Calculated properties

1. non-crystalline In-Zn oxide of metal composition In:Zn = 1:3, O atom (bonded to 1 In and 3 Zn; 3.85 Å from the defect) at an O vacancy (charge +2; the missing O was bonded to 2 In and 1 Zn; nearest metals In at 2.3 Å, Zn at 2.3 Å, In at 2.7 Å, Zn at 2.8 Å and Zn at 2.9 Å): r²SCAN (remark: such values missed their lab check; a learned potential made the glass) quadrupole coupling C_Q of ¹⁷O 3.17 MHz, field-gradient asymmetry η 0.69